Simulation summary

According to rev-vdW-DF2, breakdown of Ti(C₆H₆)(NH₂) already adsorbed on N/Ti-terminated TiN(100) into Ti(C₆H₆)* and NH₂* has a Ti-N distance in the transition state (breaking bond) of 3.37 Å, a magnitude of the transition state's imaginary frequency (rigid slab) of 85 cm-1, a net Bader charge on the adsorbate in the transition state of -0.23 e and a zero-point correction to the forward barrier of -0.02 eV.
According to rev-vdW-DF2, the reaction Ti(N(CH3)2)* → Ti* + N(CH3)2* on Si/Ti-terminated C54-TiSi2(131) (axes a < b < c) has a Ti-N distance in the transition state (breaking bond) of 4.37 Å, a magnitude of the transition state's imaginary frequency (rigid slab) of 135 cm-1, a net Bader charge on the adsorbate in the transition state of 0.32 e and a zero-point correction to the forward barrier of -0.01 eV.
According to rev-vdW-DF2, the transfer of one N(CH₃)₂ group from adsorbed Ti(N(CH₃)₂)4 to the Al-terminated Al₃Ti(110) surface to leave adsorbed Ti(N(CH₃)₂)3 (remark: the barrier may be too low, as DFT didn't follow the whole path) has a Ti-N distance in the transition state (breaking bond) of 3.17 Å, a magnitude of the transition state's imaginary frequency (rigid slab) of 44 cm-1, a net Bader charge on the adsorbate in the transition state of -0.83 e and a zero-point correction to the forward barrier of -0.06 eV.
At the rev-vdW-DF2 level, the reaction Ti(N(CH3)2)3* → Ti(N(CH3)2)2* + N(CH3)2* on Si-terminated TiSi(210) (axes b < c < a) shows a Ti-N distance in the transition state (breaking bond) of 3.58 Å, a magnitude of the transition state's imaginary frequency (rigid slab) of 50 cm-1, a net Bader charge on the adsorbate in the transition state of -0.13 e and a zero-point correction to the forward barrier of -0.06 eV.
At the rev-vdW-DF2 level, the reaction Ti(N(CH3)2)* → Ti* + N(CH3)2* on Al-terminated γ-TiAl(110) shows a Ti-N distance in the transition state (breaking bond) of 2.98 Å, a magnitude of the transition state's imaginary frequency (rigid slab) of 110 cm-1, a net Bader charge on the adsorbate in the transition state of -0.26 e and a zero-point correction to the forward barrier of -0.04 eV.